First-principles data

near-interface Ge vacancy in SiO2/Si0.75Ge0.25(001) (Si0.75Ge0.25 pseudomorphic to Si), distance into Si0.75Ge0.25 from interface 1: 6.3 Å, first coordination shell of 1 Ge and 3 Si | HSE06 hybrid DFT (remark: one site in one model; one charge is only metastable; a nearby site is lower; a lower state of another sort isn't counted; this method missed its lab check) | thermodynamic charge transition level ε(+1/0) referenced to the Si0.75Ge0.25 valence band maximum -0.06 eV | EC − Et (+1/0, Si0.75Ge0.25) 0.98 eV | defect level (+1/0) above EV of a-SiO2 3.66 eV | Ec − E(+1/0), amorphous SiO2 3.81 eV